DFT results

scalar-relativistic ωB97M-V predicts that the Se–In pair (neutral atoms, isolated) (lowest electronic state found, relative to the separated-atom limit) (remark: not checked against measurements) has an interaction potential at an internuclear distance of 0.3 Å of 10033.0 eV, an interaction potential at an internuclear distance of 0.35 Å of 6778.4 eV, an interaction potential at an internuclear distance of 0.45 Å of 3388.2 eV, an interaction potential at an internuclear distance of 0.5 Å of 2428.1 eV, an interaction potential at an internuclear distance of 0.6 Å of 1355.9 eV and an interaction potential at an internuclear distance of 0.7 Å of 814.0 eV.
r²SCAN+rVV10 gives benzotriazole adsorbed on bare RuO2(110) (undissociated, 0.85 molecules/nm²) (remark: the slab's magnetism is unchecked; the slab's magnetism is probably much exaggerated; at best metastable, as a reacted form is lower in r2SCAN+rVV10) a Bader charge on the adsorbate (net, positive for electron loss) of 0.11 e, a work function shift upon adsorption of -1.52 eV and an absolute value of the Hirshfeld magnetic moment on the adsorbate of 0.04 μB.